Crystal & System & Theory & Remark & Hf 4f7/2 binding energy shift relative to the substrate peak [eV] \\
\hline
(-111)-oriented monoclinic HfO$_{2}$ after surface hydroxylation (2.3 × 10¹⁴ terminal and 2.3 × 10¹⁴ bridging OH groups/cm²) & Hf atom (in C13H17HfO; bonded to O and 10 C, and to O of the surface) of the adsorbed product of the step O-H* + Hf(MeCp)2Me(OMe) → O-Hf(MeCp)2(OMe)* + CH4, surface concentration Γ = 0.76 nm⁻² & PBEsol ΔSCF on r²SCAN+rVV10 geometries & its lab check passed, but had no case like this; the product may have lower forms; less sure for a transition metal in a compound & 0.15 \\